Computed values

| Crystal | Symmetry | Theory | Result |
|---|---|---|---|
| LaBa<sub>2</sub>Si<sub>2</sub>O<sub>2</sub>N<sub>2</sub>F<sub>5</sub> | I-4 | r2SCAN | mass per unit volume 4.99 g/cm3; cohesion energy 5.75 eV atom⁻¹ |
| InCa<sub>3</sub>Te<sub>4</sub> | Pm-3m | PBEsol | mass per unit volume 5.01 g/cm3; energy above the lowest-energy combination of other phases 26 meV per atom; total density of states (TDOS) at E<sub>F</sub> 0.16 per eV per atom |
| Tc<sub>2</sub>CrCa<sub>2</sub>O<sub>12</sub> | C2/c | r2SCAN | mass per unit volume 3.66 g/cm3; energy above the lowest-energy combination of other phases 34 meV per atom; cohesion energy 5.30 eV atom⁻¹ |
| Ga<sub>3</sub>La<sub>3</sub>Sb<sub>2</sub>O<sub>12</sub> | Ia-3d | r2SCAN | mass per unit volume 6.16 g/cm3; cohesion energy 5.44 eV atom⁻¹ |
| MgZnC<sub>2</sub>N<sub>4</sub> | I2<sub>1</sub>2<sub>1</sub>2<sub>1</sub> | r2SCAN | mass per unit volume 2.62 g/cm3; energy above the lowest-energy combination of other phases 48 meV per atom; cohesion energy 5.10 eV atom⁻¹ |
| Sc6Ti20IrN27 | Fm-3m | r2SCAN | mass per unit volume 5.60 g/cm3; energy above the lowest-energy combination of other phases 69 meV per atom; cohesion energy 6.58 eV atom⁻¹; total density of states (TDOS) at E<sub>F</sub> 0.37 per eV per atom |
| TlZr<sub>3</sub>C<sub>2</sub> | P6<sub>3</sub>/mmc | r2SCAN | mass per unit volume 8.31 g/cm3; energy above the lowest-energy combination of other phases -15 meV per atom; cohesion energy 6.60 eV atom⁻¹; total density of states (TDOS) at E<sub>F</sub> 0.26 per eV per atom |
| ZrHf<sub>3</sub>N<sub>4</sub> | Pm-3m | r2SCAN | mass per unit volume 12.11 g/cm3; energy above the lowest-energy combination of other phases 51 meV per atom; cohesion energy 7.38 eV atom⁻¹; total density of states (TDOS) at E<sub>F</sub> 0.31 per eV per atom |
| Nb<sub>5</sub>Ge<sub>4</sub> | Pnma | r2SCAN | mass per unit volume 8.32 g/cm3; energy above the lowest-energy combination of other phases 49 meV per atom; cohesion energy 5.75 eV atom⁻¹; total density of states (TDOS) at E<sub>F</sub> 0.57 per eV per atom |
| LiPr2SbO6 | P21/c | r2SCAN | mass per unit volume 6.62 g/cm3; energy above the lowest-energy combination of other phases -20 meV per atom |
| MnCs<sub>2</sub>Se<sub>2</sub> | Ibam | r2SCAN+rVV10 | mass per unit volume 3.68 g/cm3; energy above the lowest-energy combination of other phases 56 meV per atom; cohesion energy 3.34 eV atom⁻¹ |
| Nb<sub>11</sub>PdSr<sub>8</sub>BaTl<sub>3</sub>O<sub>40</sub> | Pm | r2SCANh | mass per unit volume 5.85 g/cm3; energy above the lowest-energy combination of other phases 16 meV per atom |
| MoSn<sub>2</sub>GaBe<sub>2</sub>Ag<sub>6</sub>Te<sub>12</sub> | Fmm2 | r2SCAN+rVV10 | mass per unit volume 5.98 g/cm3; energy above the lowest-energy combination of other phases 126 meV per atom; cohesion energy 3.13 eV atom⁻¹; total density of states (TDOS) at E<sub>F</sub> 0.13 per eV per atom |
| Y<sub>2</sub>O<sub>2</sub>(SO<sub>4</sub>) (yttrium oxysulfate) | C2/c | r2SCAN | mass per unit volume 4.79 g/cm3; energy above the lowest-energy combination of other phases -56 meV per atom; cohesion energy 6.09 eV atom⁻¹ |
| Zn4CrON4 | I-4 | r2SCAN+rVV10 | mass per unit volume 5.70 g/cm3; energy above the lowest-energy combination of other phases 6 meV per atom; cohesion energy 3.83 eV atom⁻¹ |
| PtNi<sub>6</sub>Sb | Fm-3m | r2SCAN | mass per unit volume 11.29 g/cm3; cohesion energy 4.57 eV atom⁻¹; total density of states (TDOS) at E<sub>F</sub> 0.76 per eV per atom |